Formula, Symmetry, System, Functional, Remark, Result
MgZnS2, Pmc21, "F on S's site, site 2b at 0.5 0.34 0.87", r2SCAN with HSE06 band edges, further charges may be stable, (+1/-1) CTL above the VBM 2.98 eV; (+1/-1) CTL below the CBM 0.90 eV
perovskite YGaO3, Pnma, interstitial Ga, HSE06, further charges may be stable, (+3/+2) CTL above the VBM 3.92 eV; (+3/+2) CTL below the CBM 1.90 eV; (+2/+1) CTL above the VBM 4.97 eV; (+2/+1) CTL below the CBM 0.85 eV
BaSi6ON8, Imm2, C_O, r2SCAN with HSE06 band edges, -, (+2/+1) CTL above the VBM 1.18 eV; (+2/+1) CTL below the CBM 4.44 eV; (+1/0) CTL above the VBM 2.36 eV; donor ionization energy (+1/0) 3.26 eV; acceptor ionization energy (0/-1) 2.71 eV; (0/-1) CTL below the CBM 2.92 eV
HgCd2Te3, Cmc21, "Te vacancy, site 4a at 0 0.17 0.37", r2SCAN+rVV10 with HSE06 band edges, -, (+2/0) CTL above the VBM 0.33 eV; (+2/0) CTL below the CBM 0.73 eV; (0/-2) CTL above the VBM 0.97 eV; (0/-2) CTL below the CBM 0.10 eV
SrSc2O4, Pnma, "Zr on Sc's site, site 4c at 0.08 0.25 0.89", DD-RSH-CAM, further charges may be stable, (+1/0) CTL above the VBM 6.05 eV; donor ionization energy (+1/0) 0.48 eV
BaSnSi3O9, P-6c2, Tm_Ba, HSE06, 4f levels left out, (+1/-1) CTL above the VBM 4.33 eV; (+1/-1) CTL below the CBM 1.47 eV
Ca4TiN4, P-1, "Va_N, 2i site at (0.03, 0.29, 0.89)", r2SCAN with HSE06 band edges, further charges may be stable, (+3/+1) CTL above the VBM 0.90 eV; (+3/+1) CTL below the CBM 1.58 eV; (+1/0) CTL above the VBM 2.30 eV; donor ionization energy (+1/0) 0.18 eV
monoclinic ZrO2, P21/c, C on O's site next to interstitial F, r2SCAN, C_O–F_i(+4) can rearrange into a lower defect; C_O–F_i(+3) can rearrange into a lower defect; C_O–F_i can rearrange into a lower defect, (+4/+3) CTL above the VBM 1.30 eV
luzonite-type InGa3P4, P-43m, Mg on In's site, r2SCAN with HSE06 band edges, -, acceptor ionization energy (0/-1) 0.06 eV; (0/-1) CTL below the CBM 1.99 eV
Sm2O2(CN2), P-3m1, Va_O, DD-RSH-CAM, further charges may be stable; 4f levels left out, (+2/+1) CTL above the VBM 3.25 eV; (+2/+1) CTL below the CBM 2.85 eV; (+1/0) CTL above the VBM 4.19 eV; donor ionization energy (+1/0) 1.90 eV; acceptor ionization energy (0/-1) 5.28 eV; (0/-1) CTL below the CBM 0.82 eV
Nd(SO4)(OH), P21/c, "Cl on O's site, site 4e at 0.24 0.59 0.04", HSE06, further charges may be stable; 4f levels left out, (+1/-1) CTL above the VBM 4.54 eV; (+1/-1) CTL below the CBM 2.84 eV
titanite-type CaAlSiO4F, -, Ti_Al, HSE06, -, (+1/0) CTL above the VBM 3.28 eV; donor ionization energy (+1/0) 3.99 eV; acceptor ionization energy (0/-1) 5.89 eV; (0/-1) CTL below the CBM 1.38 eV; (-1/-3) CTL above the VBM 7.26 eV; (-1/-3) CTL below the CBM 0.00 eV
α-Tb2S3, -, "Mg_Tb, Wyckoff 4c, x = 0.01, y = 0.25, z = 0.19", r2SCAN with HSE06 band edges, 4f levels left out, (+1/0) CTL above the VBM 0.34 eV; donor ionization energy (+1/0) 0.99 eV; acceptor ionization energy (0/-1) 0.41 eV; (0/-1) CTL below the CBM 0.92 eV
chalcopyrite Ga2AsP, I-42d, P on Ga's site, HSE06, -, (-1/-2) CTL above the VBM 1.97 eV; (-1/-2) CTL below the CBM 0.08 eV
Ga5As3S3, Pmm2, "S_Ga, 2h site at (0.5, 0.17, 0.5)", r2SCAN with HSE06 band edges, -, (+1/0) CTL above the VBM 0.41 eV; donor ionization energy (+1/0) 1.30 eV; acceptor ionization energy (0/-1) 0.60 eV; (0/-1) CTL below the CBM 1.11 eV; (-1/-2) CTL above the VBM 1.46 eV; (-1/-2) CTL below the CBM 0.25 eV
β-Ga2O3, C2/m, S on O's site next to Zr on Ga's site, HSE06, S_O–Zr_Ga(+5) may not be converged; the host may rearrange around S_O–Zr_Ga(+5), (+5/+3) CTL above the VBM 0.98 eV; (+5/+3) CTL below the CBM 3.21 eV